First-principles data

Compound	Symmetry	Case	Functional	Remark	Result	expt.
K3MgHf2Ti2Te10	P-1	-	r2SCAN meta-GGA	-	volume per atom 34 A^3/atom	-
CdNiRhO4	Imma	-	r²SCAN+U	-	ρ_calc 6.82 g/cc; energy relative to competing phases 19 meV/atom; Fermi-level density of states 0.40 per eV per atom	-
Cu3CrTe2S2	Cmm2	-	r2SCAN meta-GGA	-	maximum on-site magnetic moment 1.91 Bohr magnetons; magnetic polarization J 0.00 T; magnitude of the spin polarisation of the Fermi-level density of states 0.00 %; ferromagnetic stabilization energy relative to the lowest competing magnetic order -7 meV per magnetic atom	-
tellurium (Te)	Pm-3m	-	r²SCAN+D4	-	bulk elastic modulus 56 GPa	Te (P3121): bulk modulus = 23 GPa (298 K, isothermal)
Sc2Sn	I4/mmm	-	r2SCAN meta-GGA	-	volume per atom 24 A^3/atom	-
La3V4Fe3	P-3m1	-	r2SCAN meta-GGA	the magnetic order is undecided	magnetization M 0.0 Bohr magnetons per atom	-
Li5MgSbTe2	P-3m1	-	r²SCAN+rVV10	-	heat of formation -1.0 eV per atom	-
Co2B	I4/mcm	(001) surface	r2SCAN meta-GGA	-	workfunction 5.2 eV	-
MgGe2Bi2	R-3m	-	r²SCAN+rVV10	-	magnetization M 0.0 Bohr magnetons per atom	-
NiFe2Cl6	C2/c	-	r²SCAN+U+rVV10	-	magnetization M 0.0 Bohr magnetons per atom	-
rhodium vanadate (RhVO4)	Pnc2	-	HSE06 hybrid DFT	-	calculated band gap 1.3 eV	-
Ba6Si	P21/m	-	r2SCAN meta-GGA	-	heat of formation -0.2 eV per atom	-
Hg3Ge4	P-3m1	-	r²SCAN+rVV10	-	ρ_calc 8.60 g/cc; crystal binding energy relative to isolated atoms 2.58 eV per atom; Fermi-level density of states 0.188 per eV per atom	-
CuCdO2	I41/amd	-	r²SCAN+U	-	ρ_calc 7.37 g/cc	-
CaYH4	P4/mmm	-	r2SCAN meta-GGA	-	elastic shear modulus 46 GPa; modulus of elasticity 111 GPa	-
TiNbSn2	P2/m	-	r2SCAN meta-GGA	the magnetic order is undecided	maximum on-site magnetic moment 0.24 Bohr magnetons; magnetic polarization J 0.00 T; magnitude of the spin polarisation of the Fermi-level density of states 0.00 %; ferromagnetic stabilization energy relative to the lowest competing magnetic order 0.0 meV per magnetic atom	-
K3Na(SeS)(CO3)	P3	-	r2SCAN meta-GGA	-	heat of formation -1.5 eV per atom	-
YScO2	R-3m	-	r2SCAN meta-GGA	-	heat of formation -3.0 eV per atom	-
NdMnSbO	P4/nmm	-	HSE06 hybrid DFT	4f levels left out	calculated direct gap Eg^dir 1.46 eV	-
Zn2HfGeO6	C2/m	-	HSE06 hybrid DFT	-	magnetization M 0.0 Bohr magnetons per atom	-
TaMnAl	Imma	-	r2SCAN meta-GGA	-	maximum on-site magnetic moment 2.92 Bohr magnetons; magnetic polarization J 0.00 T; magnitude of the spin polarisation of the Fermi-level density of states 0.00 %; ferromagnetic stabilization energy relative to the lowest competing magnetic order -138 meV per magnetic atom	-
LaAuS	P4/nmm	-	r²SCAN+rVV10	-	heat of formation -1.7 eV per atom	-
Tl6Se2S	R-3	-	HSE06+D3	-	calculated band gap 0.0 eV	-
Mn3InGaAs4	P3m1	-	r²SCAN+rVV10	-	maximum on-site magnetic moment 3.77 Bohr magnetons; magnetic polarization J 0.72 T; magnitude of the spin polarisation of the Fermi-level density of states 10 %; ferromagnetic stabilization energy relative to the lowest competing magnetic order 5 meV per magnetic atom	-